Task: estimate the RPBE result for H interstitial at the asymmetric Σ75 (3 -4 0)/(2 -11 10) grain boundary in bcc Mo (52.2°) (site ranked 2 of 210 from the most stable by a learned potential, 0.67 solute atoms per nm²) (remark: not checked against measurements).
Answer: segregation energy from its most stable site in bulk Mo (negative if bound) -0.87 eV